{"formula": "a-SiO2 slab with 4.1 surface OH per nm²", "case": "MoO2Cl2 adsorbed on a full inhibitor layer of dichlorodimethylsilane (bound by SiMe2Cl2 + H* → SiC2H6Cl* + HCl; 2.8 per nm²), slab cell with a surface area of 1.45 nm²", "xc": "transition-state theory on optB88-vdW//r2SCAN+rVV10", "remark": "not checked against measurements; one patch of a glass that a learned potential made; the slab has a lower form; with estimated vibrations", "log10 k_des (k_des in s⁻¹) for desorption of the intact molecule at 250 °C": 12.4}
{"formula": "bare W(110)", "case": "Mo(CO)6 adsorbed on a full inhibitor layer of acetic acid (bound by AcOH → C2H3O2* + ½ H2; 7.4 per nm²), less one molecule per cell,, 1.48 nm² cell", "xc": "transition-state theory on optB88-vdW//r2SCAN+rVV10", "remark": "not checked against measurements; with estimated vibrations", "log10 k_des (k_des in s⁻¹) for desorption of the intact molecule at 150 °C": 12.2}
{"formula": "a-Al2O3 slab with 7.2 surface OH per nm²", "case": "Mo(CO)6 adsorbed on a full inhibitor layer of hexafluoroacetylacetone (enol) (bound by Hhfac + OH* → C5HO2F6* + H2O; 2.7 per nm²), slab cell with a surface area of 1.11 nm²", "xc": "transition-state theory on HSE06-D3(BJ)//r2SCAN+rVV10", "remark": "not checked against measurements; one patch of a glass that a learned potential made; the slab has a lower form; with estimated vibrations", "log10 k_des (k_des in s⁻¹) for desorption of the intact molecule at 150 °C": 12.5}